Simulation summary

Calculations on the reaction [C7H5O2]* + HfCl4 → Cl* + [C7H5O2]HfCl3* at a full inhibitor layer of benzoic acid (bound by PhCOOH + OH* → C7H5O2* + H2O; 5.0 per nm²) on amorphous HfO2 with 6.7 OH per nm² (1.19 nm² cell, gas at 10 Pa) with transition-state theory on ωB97M-V//r2SCAN+rVV10 (remark: not checked against measurements; from a constrained structure, not a true saddle; one patch of a glass that a learned potential made; the final products' energy is unknown; with estimated vibrations) yield a log10 of the net rate per site in s⁻¹, ignoring competing reactions (150 °C) of -34.6, a log10 of the net rate per site in s⁻¹, ignoring competing reactions (250 °C) of -28.2 and a log10 of the net rate per site in s⁻¹, ignoring competing reactions (350 °C) of -23.9. With transition-state theory on optB88-vdW//r2SCAN+rVV10, we obtain for the reaction AlCl3 → AlCl* + Cl* + Cl* at a full inhibitor layer of butanethiol (bound by BuSH → C4H9S* + ½ H2; 5.9 per nm²) on bare Mo(110) slab (1.54 nm² supercell, gas pressure 10 Pa) (remark: not checked against measurements; from a constrained structure, not a true saddle; the inhibitors move aside, over an unknown barrier; the product can fall back, so it assumes a further step that takes 1 s; the top may be a constrained point on the way into the layer; with estimated vibrations) a log10 of the net rate per site in s⁻¹, ignoring competing reactions (150 °C) of -22.9, a log10 of the net rate per site in s⁻¹, ignoring competing reactions (250 °C) of -18.8 and a log10 of the net rate per site in s⁻¹, ignoring competing reactions (350 °C) of -17.6.